binary-encounter-Bethe (BEB) theory on Hartree-Fock orbitals with an ωB97M-V threshold predicts that gaseous ZnMe(iBu) (name: isobutyl(methyl)zinc) (remark: not checked against measurements) has a total electron-impact ionization cross section at 70 eV of 16.6 Å², a total electron-impact ionization cross section at 100 eV of 16.2 Å², a total electron-impact ionization cross section at 200 eV of 13.1 Å², a total electron-impact ionization cross section at 500 eV of 7.98 Å² and a total electron-impact ionization cross section at 1000 eV of 4.95 Å². binary-encounter-Bethe (BEB) theory on Hartree-Fock orbitals with an ωB97M-V threshold gives gaseous SnH3I (name: trihydridoiodotin) (remark: not checked against measurements) a total electron-impact ionization cross section at 70 eV of 10.6 Å², a total electron-impact ionization cross section at 100 eV of 9.60 Å², a total electron-impact ionization cross section at 200 eV of 6.86 Å², a total electron-impact ionization cross section at 500 eV of 3.72 Å² and a total electron-impact ionization cross section at 1000 eV of 2.18 Å². binary-encounter-Bethe (BEB) theory on Hartree-Fock orbitals with an ωB97M-V threshold predicts that gaseous SiHCl2 (name: dichlorosilyl radical) (remark: not checked against measurements) has a total electron-impact ionization cross section at 70 eV of 9.51 Å², a total electron-impact ionization cross section at 100 eV of 9.03 Å², a total electron-impact ionization cross section at 200 eV of 6.88 Å², a total electron-impact ionization cross section at 500 eV of 3.90 Å² and a total electron-impact ionization cross section at 1000 eV of 2.32 Å². binary-encounter-Bethe (BEB) theory on Hartree-Fock orbitals with an ωB97M-V threshold gives gaseous Ir(OAc)2 (name: bis(acetato)iridium) (remark: not checked against measurements; Hartree-Fock's electronic state may differ from DFT's) a total electron-impact ionization cross section at 70 eV of 18.4 Å², a total electron-impact ionization cross section at 100 eV of 18.7 Å², a total electron-impact ionization cross section at 200 eV of 15.8 Å², a total electron-impact ionization cross section at 500 eV of 9.77 Å² and a total electron-impact ionization cross section at 1000 eV of 6.05 Å². binary-encounter-Bethe (BEB) theory on Hartree-Fock orbitals with an ωB97M-V threshold predicts that gaseous POBr2 (name: dibromooxophosphorus) (remark: not checked against measurements) has a total electron-impact ionization cross section at 70 eV of 11.1 Å², a total electron-impact ionization cross section at 100 eV of 10.7 Å², a total electron-impact ionization cross section at 200 eV of 8.38 Å², a total electron-impact ionization cross section at 500 eV of 4.85 Å² and a total electron-impact ionization cross section at 1000 eV of 2.92 Å². binary-encounter-Bethe (BEB) theory on Hartree-Fock orbitals with an ωB97M-V threshold predicts that gaseous Se(iPr)Cl (name: chloro(isopropyl)selenium) (remark: not checked against measurements) has a total electron-impact ionization cross section at 70 eV of 15.1 Å², a total electron-impact ionization cross section at 100 eV of 14.5 Å², a total electron-impact ionization cross section at 200 eV of 11.2 Å², a total electron-impact ionization cross section at 500 eV of 6.42 Å² and a total electron-impact ionization cross section at 1000 eV of 3.85 Å². binary-encounter-Bethe (BEB) theory on Hartree-Fock orbitals with an ωB97M-V threshold predicts that gaseous Al(hfac) (name: (hexafluoroacetylacetonato)aluminium) (remark: not checked against measurements) has a total electron-impact ionization cross section at 70 eV of 16.4 Å², a total electron-impact ionization cross section at 100 eV of 17.2 Å², a total electron-impact ionization cross section at 200 eV of 15.3 Å², a total electron-impact ionization cross section at 500 eV of 9.88 Å² and a total electron-impact ionization cross section at 1000 eV of 6.25 Å². binary-encounter-Bethe (BEB) theory on Hartree-Fock orbitals with an ωB97M-V threshold gives gaseous SnH3(iPr) (name: trihydrido(isopropyl)tin) (remark: not checked against measurements) a total electron-impact ionization cross section at 70 eV of 13.2 Å², a total electron-impact ionization cross section at 100 eV of 12.6 Å², a total electron-impact ionization cross section at 200 eV of 9.62 Å², a total electron-impact ionization cross section at 500 eV of 5.48 Å² and a total electron-impact ionization cross section at 1000 eV of 3.28 Å². binary-encounter-Bethe (BEB) theory on Hartree-Fock orbitals with an ωB97M-V threshold gives gaseous InCl2(OPh) (name: dichloro(phenoxo)indium) (remark: not checked against measurements) a total electron-impact ionization cross section at 70 eV of 22.5 Å², a total electron-impact ionization cross section at 100 eV of 22.1 Å², a total electron-impact ionization cross section at 200 eV of 17.9 Å², a total electron-impact ionization cross section at 500 eV of 10.7 Å² and a total electron-impact ionization cross section at 1000 eV of 6.58 Å².